DFT results

formula  symmetry  method  G [GPa]  E-modulus [GPa]
tetragonal BaMg4Sn2  P4_2/mnm, #136  DFT (r2SCAN)  24  60
SrSiO3  P-1  DFT (r2SCAN)  36  93
triclinic Tl3SiTe3  P-1, #2  DFT (r2SCAN)  6  17
orthorhombic BaCu2Ge  Pmmn, #59  DFT (r2SCAN)  23  61
monoclinic La5B2O2N4  C2/m, #12  DFT (PBEsol)  75  190
tetragonal CaAg3Ge  P4/nmm, #129  r2SCAN+rVV10  26  69
orthorhombic RbLiBeTe2  Cmme, #67  r2SCAN+rVV10  14  35
KLiZn3O4  Cm  DFT (r2SCAN)  40  104
orthorhombic Er3AsS2  Immm, #71  DFT (r2SCAN)  60  150
trigonal K3V3O8  P-3m1, #164  DFT (r2SCAN)  37  92
orthorhombic Zr6N2H  Pnnm, #58  DFT (r2SCAN)  76  194
orthorhombic CrSI  Pmmn, #59  r2SCAN+rVV10  23  55
tetragonal SrZnBi2  I4/mmm, #139  DFT (PBEsol)  19  48
rhombohedral Cu3Mg2AsO6  R-3c, #167  DFT (r2SCAN)  65  169
orthorhombic Ba2YCu2CoO7  Ima2, #46  DFT (r2SCAN)  52  133
orthorhombic SrRh5P2  Immm, #71  DFT (r2SCAN)  63  169
hexagonal Zr10Al3Sb3  P-62m, #189  DFT (r2SCAN)  64  161
Fe3Ir  Fm-3m  DFT (r2SCAN)  95  249
orthorhombic LiBaSbS3  Pbam, #55  DFT (r2SCAN)  15  38
monoclinic Zr5As2Te4  C2/m, #12  DFT (r2SCAN)  41  105
orthorhombic La3B2N4  Immm, #71  DFT (r2SCAN)  79  200
tetragonal MnFe4SiB2  I4/mcm, #140  DFT (r2SCAN)  128  317
orthorhombic Nd11Rh4Cd9  Cmmm, #65  DFT (r2SCAN)  27  72
orthorhombic LiV2N3  Cmcm, #63  DFT (r2SCAN)  73  181